DFT results

At the r2SCAN+rVV10 level, Cd incorporated on the Ir sublattice in Mo3Ir [Pm-3n] (1 in 8) shows an electronic DOS in a window of about ±0.4 eV centered on the Fermi energy of 0.986 states/eV per atom.
At the PBEsol level, a neutral Sn vacancy (site 1 of 3) in Ni2Au3CuSn6 [P-3m1] (36-atom cell) shows an electronic DOS in a window of about ±0.4 eV centered on the Fermi energy of 0.420 states/eV per atom.
According to PBEsol, a neutral Pt-on-Sc antisite (11-fold site) in Sc6PtTe2 [P31m] (27-atom cell, from the pure elements) has a defect formation enthalpy ΔH_f of 0.09 eV.
According to PBEsol, Hf2N [Pnnm] has a mean atomic volume of 15.0 Å³/atom.